compound & space group & experimental value & functional & remark & result \\
\hline
Pd3B & P6322 & Pd3B (Pnma): band gap 0 eV (metallic, no gap) & r²SCAN & - & computed E$_{gap}$ 0.00 eV \\
InGeAsO$_6$ & P$\bar{3}$1c & - & DD-r2SCANH with spin-orbit coupling & - & computed E$_{gap}$ 5.24 eV \\
LiCa$_4$GaAs$_2$Te$_3$(101) slab & P2/m & - & r2SCAN+rVV10 & may be polar & specific surface energy 0.70 J/m² \\
BaSrMg$_4$N$_4$ & P$\bar{3}$m1 & - & HSE & - & computed E$_{gap}$ 1.95 eV \\